Task: estimate the r2SCAN+rVV10 result for Ag5GaBr8 [I-4m2].
Answer: field gradient Vzz (Ga) 2.31 ×10²¹ V/m², field gradient's asymmetry (Ga) 0.00, quadrupole coupling size (Ga) 9.56 MHz and highest NQR line (Ga) 4.78 MHz

Q: What does r2SCAN+rVV10 give for monoclinic Ca$_2$Sn$_2$As$_3$ [No. 12]?
A: The volume is 27.1 Å³ per atom.

Task: estimate the r²SCAN result for orthorhombic HfRhIrCu [No. 47].
Answer: interband ε2 (0.5 eV) 41, interband ε2 (0.75 eV) 33, interband ε2 (1 eV) 24, interband ε2 (1.25 eV) 14, interband ε2 (1.5 eV) 16 and interband ε2 (2 eV) 32

Q: What does r2SCAN+rVV10 give for monoclinic BaSiAs$_2$ [No. 15]?
A: The band centre from the valence band top (filled shells, As 4p) is -2.18 eV.